Calculated properties

| crystal | system | functional | remark | E − E_min (E_min: lowest energy found for this film) [meV per cation] |
|---|---|---|---|---|
| isolated slab with 6 metal-atom layers built from bulk antipolar Pbca Hf₀.₅Zr₀.₅O₂ in the (100) orientation | indexed on a 10.0 × 5.2 × 5.1 Å cell, Hf and Zr in alternate planes, at -3% biaxial strain, bare | r2SCAN+rVV10 | not checked against measurements; it may have no barrier to the lower form; only metastable | 140 |